Simulation summary

Within DFT (r2SCAN), a Ga atom (bonded to 4 O; 3.37 Å from the defect) at interstitial H (charge -1; as a hydroxyl; nearest metals Zn at 2.4 Å, Zn at 2.5 Å, In at 2.6 Å, Ga at 2.9 Å and Ga at 3.3 Å) in amorphous InGaZnO_x (In/Ga/Zn molar ratio 2/3/1) (remark: such values missed their lab check; a learned potential made the glass; metals trap two of the electrons, and in HSE06 such forms are almost never as stable as charge +1; includes a lasting rearrangement of the glass) is found to have a ⁷¹Ga C_Q of 22.8 MHz and a quadrupole asymmetry parameter η of 0.45.